Computed values

## hexagonal LaGa2 in No. 191
GGA-PBEsol results
remark: without LO-TO splitting
highest Γ-point phonon frequency: 247 cm^-1

## cubic Pd6MnO8 in No. 225
GGA-PBE results
D_calc: 7.588 g/cc
average nearest-neighbor distance: 2.098 Å
cell parameter a: 8.959 Å
avg. NN distance at the Pd site (6 neighbors): 2.253 Å

## Zr3Mo3GaSn in R3, at 12 GPa
GGA-PBEsol results
volumetric strain: -6.400 %

## rhombohedral Mg2PBr in No. 160, -3% biaxial strain in the (11-20) plane
HSE06@PBE results
theoretical E_gap: 1.0 eV

## Bi2SbAsSe3Te3, isolated sheet, -2% biaxial strain in its plane
GGA-PBEsol results
elastic strain energy: 6.312 meV per atom
avg. in-plane σ2D (tension > 0): -1.804 N/m

## monoclinic BaV2O5 in No. 5
PBE+U results
mean atomic volume: 13 Å^3/atom

## monoclinic ordered Hf0.25Ti0.75N in No. 12, -2% biaxial strain in the (100) plane
r²SCAN results
maximum first-shell bond length around nitrogen: 2.188 Å
out-of-plane strain normal to (100): 1.452 %

## cubic GeIn in No. 221
SevenNet-0 (machine-learned potential) results
elastic stiffness coefficient c11: 45.43 GPa
elastic stiffness coefficient c12: 49.99 GPa
elastic stiffness coefficient c44: 2.59 GPa